Q: What does HSE12s give for the (001) surface of anticotunnite Li2O (t_film = 5.8 Å)?
A: The electron affinity is 0.92 eV.

Q: What does r2SCAN give for N-site C (next to 4 Al) in ordered Sc0.4Al0.6N (Imm2, No. 44) (1 of 25 replaced)?
A: The total spin moment ms of the cell is 1 Bohr magnetons and the maximum local spin moment is 0.445 Bohr magnetons.

Q: What does HSE06 give for NiFe (I41/amd)?
A: The theoretical band gap is 0.00 eV.

Q: What does r2SCAN give for NpAs (Fm-3m, No. 225)?
A: The N(E) within ~0.2 eV of EF is 1.561 states/eV per atom, the Fermi velocity averaged over the Fermi surface is 1.084 10⁵ m/s, the spin polarisation in the vicinity of the Fermi level is 89.65 % and the maximum local spin moment is 3.547 Bohr magnetons.
In the lab, it shows an ordered moment of 2.5 μB (for Np, 4.2 K).

Task: estimate the PBEsol result for neutral antisite Te on the Pt sublattice in a sheet of PtTeCl2 (32-atom supercell).
Answer: electron affinity 5.25 eV

Q: What does SG4 give for Ag2TeSeS (Cm)?
A: The theoretical band gap is 0.00 eV.

Task: estimate the PBEsol result for Ba2IrCuS5O (Cm, No. 8) (remark: doubtful).
Answer: N(E) within ~0.4 eV of EF 0.507 states/eV per atom

Task: estimate the r2SCAN result for MgHfPtZn (F-43m, No. 216).
Answer: lattice constant a 6.463 Å